Formula, Symmetry, Method, Result
MgFeSn₂, Cmcm, r²SCAN, EFG tensor eigenvalue Vzz for Mg -1.55 ×10²¹ V/m²; Mg-site field-gradient asymmetry parameter 0.86; unsigned quadrupole coupling constant (QCC) of Mg 7.48 MHz; highest-frequency Mg NQR line 2.03 MHz; EFG tensor eigenvalue Vzz for Fe 3.67 ×10²¹ V/m²; Fe-site field-gradient asymmetry parameter 0.12
RbKF₆, C2/m, r²SCAN, EFG tensor eigenvalue Vzz for Rb 7.17 ×10²¹ V/m²; Rb-site field-gradient asymmetry parameter 0.22; unsigned quadrupole coupling constant (QCC) of Rb 23.1 MHz; highest-frequency Rb NQR line 11.7 MHz; EFG tensor eigenvalue Vzz for K 3.18 ×10²¹ V/m²; K-site field-gradient asymmetry parameter 0.25
(NH4)2SnCl6, Fm-3m, r2SCAN+rVV10, EFG tensor eigenvalue Vzz for N 0.00 ×10²¹ V/m²; EFG tensor eigenvalue Vzz for H 3.19 ×10²¹ V/m²; H-site field-gradient asymmetry parameter 0.00; unsigned quadrupole coupling constant (QCC) of H 0.220 MHz; highest-frequency H NQR line 0.165 MHz; EFG tensor eigenvalue Vzz for Sn 0.00 ×10²¹ V/m²
Fr2ZrTe3, Cmcm, r2SCAN+rVV10, EFG tensor eigenvalue Vzz for Fr 12.7 ×10²¹ V/m²; Fr-site field-gradient asymmetry parameter 0.71; EFG tensor eigenvalue Vzz for Zr -3.46 ×10²¹ V/m²; Zr-site field-gradient asymmetry parameter 0.85; unsigned quadrupole coupling constant (QCC) of Zr 14.7 MHz; highest-frequency Zr NQR line 3.99 MHz
MgCo2(PO4)2F2, P-1, r2SCAN+U, EFG tensor eigenvalue Vzz for Mg -0.92 ×10²¹ V/m²; Mg-site field-gradient asymmetry parameter 0.82; unsigned quadrupole coupling constant (QCC) of Mg 4.42 MHz; highest-frequency Mg NQR line 1.20 MHz; EFG tensor eigenvalue Vzz for P -2.84 ×10²¹ V/m²; P-site field-gradient asymmetry parameter 0.47
KMo₃S₃, P6₃/m, r²SCAN, EFG tensor eigenvalue Vzz for K 0.57 ×10²¹ V/m²; K-site field-gradient asymmetry parameter 0.00; unsigned quadrupole coupling constant (QCC) of K 0.829 MHz; highest-frequency K NQR line 0.414 MHz; EFG tensor eigenvalue Vzz for Mo 6.77 ×10²¹ V/m²; Mo-site field-gradient asymmetry parameter 0.80
AgCuSb₂Se₄, C2, r2SCAN+rVV10, EFG tensor eigenvalue Vzz for Sb -12.4 ×10²¹ V/m²; Sb-site field-gradient asymmetry parameter 0.62; unsigned quadrupole coupling constant (QCC) of Sb 163 MHz; highest-frequency Sb NQR line 45.9 MHz
NiRhSi, P4/nmm, r²SCAN, EFG tensor eigenvalue Vzz for Ni 2.12 ×10²¹ V/m²; Ni-site field-gradient asymmetry parameter 0.00; unsigned quadrupole coupling constant (QCC) of Ni 8.30 MHz; highest-frequency Ni NQR line 4.15 MHz; EFG tensor eigenvalue Vzz for Rh -5.45 ×10²¹ V/m²; Rh-site field-gradient asymmetry parameter 0.00
SrLaIn, Pnma, r²SCAN, EFG tensor eigenvalue Vzz for Sr 0.87 ×10²¹ V/m²; Sr-site field-gradient asymmetry parameter 0.09; unsigned quadrupole coupling constant (QCC) of Sr 6.39 MHz; highest-frequency Sr NQR line 1.06 MHz; EFG tensor eigenvalue Vzz for La -3.25 ×10²¹ V/m²; La-site field-gradient asymmetry parameter 0.30
Sr(OH)₂·H₂O, Pmc2₁, r2SCAN+rVV10, EFG tensor eigenvalue Vzz for Sr 4.43 ×10²¹ V/m²; Sr-site field-gradient asymmetry parameter 0.71; unsigned quadrupole coupling constant (QCC) of Sr 32.7 MHz; highest-frequency Sr NQR line 5.21 MHz
Sc2MgFe, P4/mmm, r²SCAN, EFG tensor eigenvalue Vzz for Sc 1.21 ×10²¹ V/m²; Sc-site field-gradient asymmetry parameter 0.00; unsigned quadrupole coupling constant (QCC) of Sc 6.46 MHz; highest-frequency Sc NQR line 1.38 MHz; EFG tensor eigenvalue Vzz for Mg -0.46 ×10²¹ V/m²; Mg-site field-gradient asymmetry parameter 0.00
Rb₂CuSbCl₆, Fm-3m, r2SCAN+rVV10, EFG tensor eigenvalue Vzz for Rb 0.00 ×10²¹ V/m²; EFG tensor eigenvalue Vzz for Cu 0.00 ×10²¹ V/m²; EFG tensor eigenvalue Vzz for Sb 0.00 ×10²¹ V/m²; EFG tensor eigenvalue Vzz for Cl 13.5 ×10²¹ V/m²; Cl-site field-gradient asymmetry parameter 0.00; unsigned quadrupole coupling constant (QCC) of Cl 26.7 MHz
Mn2Al5Ge5, Cmcm, r²SCAN, EFG tensor eigenvalue Vzz for Mn -4.54 ×10²¹ V/m²; Mn-site field-gradient asymmetry parameter 0.53; unsigned quadrupole coupling constant (QCC) of Mn 36.2 MHz; highest-frequency Mn NQR line 10.3 MHz
CsPaUO₆, Imma, r²SCAN, EFG tensor eigenvalue Vzz for U 7.58 ×10²¹ V/m²; U-site field-gradient asymmetry parameter 0.15
Ca₅SnCl₁₂, C2/m, r2SCAN+rVV10, EFG tensor eigenvalue Vzz for Sn 3.93 ×10²¹ V/m²; Sn-site field-gradient asymmetry parameter 0.00
KBeCrS₃, Cmcm, r²SCAN, EFG tensor eigenvalue Vzz for K 1.53 ×10²¹ V/m²; K-site field-gradient asymmetry parameter 0.84; unsigned quadrupole coupling constant (QCC) of K 2.24 MHz; highest-frequency K NQR line 1.24 MHz; EFG tensor eigenvalue Vzz for Be -0.24 ×10²¹ V/m²; Be-site field-gradient asymmetry parameter 0.66